Mn at the Σ5 (001) twist grain boundary in bcc Mo, substituting for Mo, 2.01 solute atoms per nm² by DFT-r2SCAN (remark: the functionals differ on the solute's moment) -> magnetic moment of the Mn solute 2.81 μ_B
Mn at the Σ19 (331) symmetric tilt grain boundary about [1-10] in fcc Cu, substitutional at Cu site, 0.9 solute atoms/nm² by DFT-PBEsol -> magnetic moment of the Mn solute 3.62 μ_B